{"compound": "o-HfO2", "space_group": "Pca21", "system": "(Mg_Hf–v_O) defect complex, charge -1, spin 1/2, on the O site with 3 Hf at a mean 2.10 Å, about C1 symmetry, nucleus: Hf with 7 O at 2.04 to 2.27 Å, 3.52 Å from the atom with the most spin", "method": "r2SCAN on HSE06 geometries", "remark": "hardly checked against measurements for such a metal; the electron may be partly the host's own; the orbital term is left out, and may be large; the isotropic part lacks core polarization", "¹⁷⁷Hf isotropic hyperfine parameter a_iso [MHz]": 22.1, "¹⁷⁷Hf anisotropic hyperfine parameter b (A∥ = a + 2b) [MHz]": 0.58}